DFT results

* amorphous In-Zn mixed oxide with a molar In-to-Zn ratio of 1:3, Zn atom (bonded to 3 O; to 4 O without the defect; 1.47 Å from the defect) at an O vacancy with one H 3.0 Å away (charge -1; as H on metal; the missing O was bonded to 1 In and 3 Zn; the metals nearest to the vacant site are Zn at 1.4 Å, Zn at 1.5 Å, In at 2.1 Å, Zn at 2.5 Å and Zn at 3.2 Å): r²SCAN (remark: such values missed their lab check; a learned potential made the glass; it may ionize in a larger cell; metals trap two of the electrons, and in HSE06 such forms are almost never as stable as charge +1) C_Q (e²qQ/h) of ⁶⁷Zn 13.8 MHz, asymmetry ηQ of the quadrupole coupling tensor 0.34
* amorphous Ga-Zn mixed oxide with a molar Ga-to-Zn ratio of 1:5, Zn atom (bonded to 4 O; 3.79 Å from the defect) at an O vacancy holding one H (charge -1; as H on metal; the missing O was bonded to 4 Zn; nearest metals Zn at 1.9 Å, Zn at 2.0 Å, Zn at 2.1 Å, Zn at 2.2 Å and Zn at 3.4 Å): LAK on r2SCAN geometries (remark: such values missed their lab check; a learned potential made the glass; it may ionize in a larger cell; metals trap two of the electrons, and in HSE06 such forms are almost never as stable as charge +1) C_Q (e²qQ/h) of ⁶⁷Zn -10.8 MHz
* amorphous In-Zn mixed oxide with a molar In-to-Zn ratio of 1:5, Zn atom (bonded to 4 O; 3.16 Å from the defect) at interstitial H (charge +1; as a hydroxyl; nearest metals Zn at 2.2 Å, Zn at 2.4 Å, Zn at 2.4 Å, Zn at 2.7 Å and In at 2.7 Å): r²SCAN (remark: such values missed their lab check; a learned potential made the glass; includes a lasting rearrangement of the glass) C_Q (e²qQ/h) of ⁶⁷Zn 34.5 MHz, asymmetry ηQ of the quadrupole coupling tensor 0.35
* amorphous Ga-Zn mixed oxide with a molar Ga-to-Zn ratio of 1:2, Zn atom (bonded to 4 O; 2.89 Å from the defect) at an O vacancy with one H 3.8 Å away (charge -1; as H on metal; the missing O was bonded to 2 Ga and 1 Zn; the metals nearest to the vacant site are Zn at 1.7 Å, Ga at 1.8 Å, Zn at 2.1 Å, Zn at 2.4 Å and Zn at 2.8 Å): LAK on r2SCAN geometries (remark: such values missed their lab check; a learned potential made the glass; metals trap two of the electrons, and in HSE06 such forms are almost never as stable as charge +1) C_Q (e²qQ/h) of ⁶⁷Zn 24.7 MHz
* amorphous In-Ga-Zn oxide (In:Ga:Zn = 5:1:6), Zn atom (bonded to 5 O; 3.20 Å from the defect) at an O vacancy with one H 2.7 Å away (charge -1; as H on metal; the missing O was bonded to 2 In and 2 Zn; the metals nearest to the vacant site are In at 1.7 Å, Zn at 1.9 Å, In at 2.0 Å, Zn at 2.7 Å and Ga at 3.6 Å): HSE06 on r2SCAN geometries (remark: such values missed their lab check; a learned potential made the glass; it may ionize in a larger cell; metals trap two of the electrons, and in HSE06 such forms are almost never as stable as charge +1) C_Q (e²qQ/h) of ⁶⁷Zn 14.6 MHz
* amorphous In-Ga-Zn oxide (In:Ga:Zn = 1:3:6), Zn atom (bonded to 3 O; to 4 O without the defect; 2.60 Å from the defect) at an O vacancy holding one H (charge +1; as H on metal; the missing O was bonded to 2 Ga and 1 Zn; nearest metals Ga at 1.8 Å, Ga at 1.8 Å, Zn at 2.6 Å, Zn at 3.2 Å and Ga at 3.4 Å): HSE06 on r2SCAN geometries (remark: such values missed their lab check; a learned potential made the glass) C_Q (e²qQ/h) of ⁶⁷Zn 56.1 MHz
* amorphous oxide with a metal composition of In:Ga:Zn = 2:1:3, Zn atom (neighbours O at 1.99, 2.01 and 2.07 Å; H at 1.66 Å; nearest metal Zn at 2.88 Å; 1.66 Å from the defect) at interstitial H (charge -1; as H on metal; nearest metals Zn at 1.7 Å, Zn at 1.7 Å, Zn at 2.6 Å, Zn at 2.7 Å and Zn at 3.0 Å): HSE06 on r2SCAN geometries (remark: such values missed their lab check; a learned potential made the glass; usually not the lowest form at this charge; includes a lasting rearrangement of the glass) C_Q (e²qQ/h) of ⁶⁷Zn 20.6 MHz, asymmetry ηQ of the quadrupole coupling tensor 0.26